Calculated properties

Al2CuY [#12], tantalum incorporated on the yttrium sublattice (20-fold site), sublattice concentration 1/9
functional: mBEEF
density of states within about 0.4 eV of the Fermi energy: 0.468 states/eV per atom

Ir2TaTi5 [#115], nickel incorporated on the iridium sublattice, sublattice concentration 1/8
functional: PBEsol
density of states within about 0.4 eV of the Fermi energy: 1.161 states/eV per atom

HfTiSb [P4/nmm], Bi substituting for Sb, 1 in 8
functional: PBEsol
substitutional energy: 1.1 eV

ordered In0.6Ga0.4Sb [#22], germanium incorporated on the antimony sublattice (site 3 of 3), sublattice concentration 1/15
functional: r²SCAN
substitutional energy: 0.9 eV